Simulation summary

DFT-r2SCAN predicts that monoclinic B$_{8}$O (space group P2$_{1}$/m) has a r2SCAN band gap without spin-orbit coupling of 2.71 eV.